Calculated properties

Crystal  System  Functional  Remark  Result
gas-phase reaction Ge(NEtMe)4 + HF → GeF(NEtMe)3 + HNEtMe  -  ωB97M(2)//PBE0-D3(BJ)  not checked against measurements  reaction enthalpy at 298 K -56.1 kJ/mol
APB with fault vector 1/2[1 -1 1] lying on (3 1 0) in RuAl of the CsCl type  -  DFT-PBEsol  not checked against measurements  antiphase boundary energy 0.690 J/m²
reaction SiH3SiH* → SiH3* + SiH* on Ni-terminated δ-Ni2Si(100) (axes b < a < c)  -  rev-vdW-DF2  not checked against measurements  reaction energy (each species adsorbed separately) -0.47 eV
Yb-doped antipolar orthorhombic Pbca HfO2 with 18.8% Yb on the cation sites and 4.69% charge-compensating O vacancies on the O sites  stress-free, one quasi-random Hf26Yb6O61 cell  HSE06 on r2SCAN+rVV10 geometries  not checked against measurements; the polar phase is strongly distorted; a more distorted form of the stress-free polar phase is lower; the antipolar phase is strongly distorted; 4f levels left out  highest filled level relative to the polar Pca21 phase's (aligned at the anions) 0.03 eV; lowest empty level relative to the polar Pca21 phase's (aligned at the anions) 0.12 eV